Crystal; Symmetry; Functional; Smaller of the donor d-orbital contribution to the VBM and the acceptor d-orbital contribution to the CBM [%]
triclinic CoWO4·H2O; No. 2; r2SCAN+U; 10
orthorhombic Mn2TiO4; No. 74; r2SCAN+U; 52
cubic CsMnVO4; No. 216; r2SCAN+U; 52
hübnerite (MnWO4); -; r2SCAN+U; 52